crystal, space group, system, functional, remark, result, lab value
MgZn5Se3Te3, P3m1, +1.12% shear strain between [11-20] and [0001], vdW-DF-cx, doubtful: the differences between the cells may be largely numerical noise or rounding, hole mass (harmonic mean over directions) 0.257 m_e, -
InAl5N6 (indium aluminum nitride), P3m1, lattice parameters set to InGa5N6 values, TPSS, -, hole mass (harmonic mean over directions) 0.706 m_e, -
LuTaO4, P-4m2, -, DFT-LDA, doubtful, hole mass (harmonic mean over directions) 1.267 m_e, -
HfGe2SiO8, P3, -1.2% isotropic strain within the (0001) plane, GGA-PBE, doubtful, hole mass (harmonic mean over directions) 2.774 m_e, -
Pb5HgSTe5, Cm, -, GLLB-SC, -, hole mass (harmonic mean over directions) 0.386 m_e, -
rock-salt SrSe, Fm-3m, -, rev-vdW-DF2, -, hole mass (harmonic mean over directions) 0.401 m_e, -
CaSrZr2O6 (calcium strontium zirconium oxide), P4/mmm, -, GGA-PBEsol, doubtful, hole mass (harmonic mean over directions) 1.250 m_e, -
GeSiO4, I-4, -, GGA-PBEsol, doubtful, hole mass (harmonic mean over directions) 5.837 m_e, -
Sc5InN6 (scandium indium nitride), C2/m, -, GGA-PBE, -, hole mass (harmonic mean over directions) 0.550 m_e, -
boron nitride, P-6m2, -1.5% isotropic strain within the (0001) plane, GLLB-SC, doubtful, hole mass (harmonic mean over directions) 1.265 m_e, -
α-rhombohedral elemental boron, -, [1-100]–[0001] shear strain: +3.6%, r2SCAN meta-GGA, -, hole mass (harmonic mean over directions) 0.273 m_e; energy relative to the unstrained cell 6.531 meV/atom; shear stress 8.059 GPa, "unstrained B (β-rhombohedral, R-3m): hole mass 1.8 m_e"
Mg3Cd2O5, I4/mmm, -, GGA-PBE, -, hole mass (harmonic mean over directions) 0.734 m_e, -